First-principles data

Formula & Case & Method & Remark & Mean harmonic wavenumber weighted by IR intensity [cm^-1] \\
\hline
a-SiO$_{2}$ with 4.1 surface OH sites per nm² & band of the Si-O stretch of OH bonded to Si (mixed with the motion of the slab's own bonds; bend of OH bonded to Si; the higher in wavenumber of 2 such; 2 modes per cell) at the reacting site before the step O-H* + O-SiMe2(NMe2)* → (O)2SiMe2* + HNMe2 (earlier: SiMe2(NMe2)2 binds at O-H and loses NMe2 as HNMe2), in-plane cell area of 1.5 nm² & DFT (PBEsol) & such values missed their lab check in r2SCAN+rVV10; one small patch, and a learned potential made the glass & 984 \\
pristine Si(001)(2×1) & band of the Ge-Si stretch of SiH2 bonded to Ge and Si (mixed with the rock of SiH2 bonded to Ge and Si; rock of SiH3 bonded to Si; 2 modes per cell) at the reacting site after the step Si2H6(g) → Si2H5* + H* (at neighbouring atoms of two dimers in one row (bare Si and bare Ge)), in-plane cell area of 2.4 nm² & rev-vdW-DF2 & the product may have lower forms & 322 \\